First-principles data

(001) TiO2/SnO2 SL (anatase), 2 and 2 cation planes in turn, stress-free, space group Pmma / r²SCAN+rVV10 (remark: not checked against measurements) / avg. bond distance for Sn: 2.036 angstrom / shortest bond distance involving tin: 1.995 angstrom / effective coordination number of Sn: 5.9 / maximum atomic displacement of Sn relative to its ideal position: 0.06 angstrom / avg. bond distance for Ti: 1.968 angstrom / shortest bond distance involving titanium: 1.922 angstrom